Hf2Mn [Cmcm]
functional: r²SCAN
field gradient Vzz (Mn): 1.31 ×10²¹ V/m²
field gradient's asymmetry (Mn): 0.72
quadrupole coupling size (Mn): 10.5 MHz
highest NQR line (Mn): 2.89 MHz